Computed values

an isolated pair of neutral H and Ga atoms, lowest electronic state found, relative to the separate atoms by scalar-relativistic r²SCAN (remark: not checked against measurements) => interaction potential at an internuclear distance of 0.6 Å 39.80 eV, interaction potential at an internuclear distance of 0.7 Å 23.82 eV, interaction potential at an internuclear distance of 0.8 Å 13.86 eV, interaction potential at an internuclear distance of 0.9 Å 7.512 eV, interaction potential at an internuclear distance of 1 Å 3.442 eV, interaction potential at an internuclear distance of 1.1 Å 0.839 eV
isolated neutral C–Cr atom pair, lowest electronic state found, relative to the separate atoms by scalar-relativistic LDA (remark: not checked against measurements) => interaction potential at an internuclear distance of 0.35 Å 864.3 eV, interaction potential at an internuclear distance of 0.4 Å 620.6 eV, interaction potential at an internuclear distance of 0.45 Å 456.9 eV, interaction potential at an internuclear distance of 0.5 Å 338.3 eV, interaction potential at an internuclear distance of 0.6 Å 182.6 eV, interaction potential at an internuclear distance of 0.7 Å 98.02 eV
isolated neutral Y–Te atom pair, lowest electronic state found, relative to the separate atoms by scalar-relativistic r²SCAN (remark: not checked against measurements) => interaction potential at an internuclear distance of 1.4 Å 55.04 eV, interaction potential at an internuclear distance of 1.5 Å 38.16 eV, interaction potential at an internuclear distance of 1.6 Å 25.96 eV, interaction potential at an internuclear distance of 1.8 Å 10.48 eV, interaction potential at an internuclear distance of 2 Å 2.187 eV, interaction potential at an internuclear distance of 2.2 Å -1.889 eV
isolated neutral Si–Sr atom pair, lowest electronic state found, relative to the separate atoms by scalar-relativistic PBE0 (remark: not checked against measurements) => interaction potential at an internuclear distance of 0.5 Å 1090.0 eV, interaction potential at an internuclear distance of 0.6 Å 613.3 eV, interaction potential at an internuclear distance of 0.7 Å 373.2 eV, interaction potential at an internuclear distance of 0.8 Å 243.7 eV, interaction potential at an internuclear distance of 0.9 Å 166.2 eV, interaction potential at an internuclear distance of 1 Å 114.8 eV
isolated neutral Na–K atom pair, lowest electronic state found, relative to the separate atoms by scalar-relativistic LDA (remark: not checked against measurements) => interaction potential at an internuclear distance of 0.4 Å 999.1 eV, interaction potential at an internuclear distance of 0.45 Å 745.2 eV, interaction potential at an internuclear distance of 0.5 Å 550.0 eV, interaction potential at an internuclear distance of 0.6 Å 309.9 eV, interaction potential at an internuclear distance of 0.7 Å 187.4 eV, interaction potential at an internuclear distance of 0.8 Å 121.1 eV
isolated neutral Cl–Ca atom pair, lowest electronic state found, relative to the separate atoms by scalar-relativistic CCSD(T) (remark: not checked against measurements; less sure, as one determinant describes the pair poorly) => interaction potential at an internuclear distance of 0.5 Å 793.9 eV
isolated neutral Cr–Y atom pair, lowest electronic state found, relative to the separate atoms by scalar-relativistic ωB97M-V (remark: not checked against measurements) => interaction potential at an internuclear distance of 0.25 Å 9692.7 eV, interaction potential at an internuclear distance of 0.3 Å 6430.7 eV, interaction potential at an internuclear distance of 0.35 Å 4318.2 eV, interaction potential at an internuclear distance of 0.4 Å 2972.8 eV, interaction potential at an internuclear distance of 0.45 Å 2129.5 eV, interaction potential at an internuclear distance of 0.5 Å 1565.5 eV
isolated neutral Pd–Xe atom pair, lowest electronic state found, relative to the separate atoms by scalar-relativistic PBE0 (remark: not checked against measurements) => interaction potential at an internuclear distance of 2.4 Å -0.330 eV
an isolated pair of neutral He and Te atoms, lowest electronic state found, relative to the separate atoms by scalar-relativistic ωB97M-V (remark: not checked against measurements) => interaction potential at an internuclear distance of 2.4 Å 0.321 eV, interaction potential at an internuclear distance of 2.6 Å 0.162 eV, interaction potential at an internuclear distance of 2.8 Å 0.079 eV, interaction potential at an internuclear distance of 3 Å 0.037 eV
an isolated pair of neutral Zn and Y atoms, lowest electronic state found, relative to the separate atoms by scalar-relativistic LDA (remark: not checked against measurements) => interaction potential at an internuclear distance of 0.25 Å 11799.5 eV, interaction potential at an internuclear distance of 0.3 Å 7577.2 eV, interaction potential at an internuclear distance of 0.35 Å 5075.1 eV, interaction potential at an internuclear distance of 0.4 Å 3540.9 eV, interaction potential at an internuclear distance of 0.45 Å 2520.8 eV, interaction potential at an internuclear distance of 0.5 Å 1843.2 eV
isolated neutral Na–Ti atom pair, lowest electronic state found, relative to the separate atoms by scalar-relativistic LDA (remark: not checked against measurements) => interaction potential at an internuclear distance of 0.9 Å 83.28 eV, interaction potential at an internuclear distance of 1 Å 56.37 eV, interaction potential at an internuclear distance of 1.1 Å 37.17 eV, interaction potential at an internuclear distance of 1.2 Å 24.25 eV, interaction potential at an internuclear distance of 1.3 Å 15.71 eV, interaction potential at an internuclear distance of 1.4 Å 10.06 eV
isolated neutral Br–Ba atom pair, lowest electronic state found, relative to the separate atoms by scalar-relativistic ωB97M-V (remark: not checked against measurements) => interaction potential at an internuclear distance of 2.2 Å -0.626 eV, interaction potential at an internuclear distance of 2.4 Å -2.770 eV